Computed values

| compound | space group | case | functional | onsite force constant Φii of the phosphorus atom along any direction [eV/Å²] |
|---|---|---|---|---|
| ZnTe | F-43m, #216 | phosphorus-on-tellurium substitution (PTe), defect charge of -1 | HSE06 | 11.1 |